Simulation summary

- orthorhombic Ca24PdSn3O32 (010) in No. 38: r2SCAN meta-GGA surface energy 1.41 J/m²
- trigonal Cu2SeS (11-20) in No. 156: r2SCAN meta-GGA surface energy 0.37 J/m²
- Ti2VN3 in P63/mmc: r2SCAN meta-GGA ρ 5.69 g/cm3, energy above the convex hull of competing phases 81 meV atom⁻¹, atomization energy per atom 6.40 eV atom⁻¹, electronic DOS g(E_F) 0.36 per eV per atom
- monoclinic Li3CuGa4Si8O24 in No. 5: HSE06 hybrid DFT net magnetic moment μ 0.00 μB per atom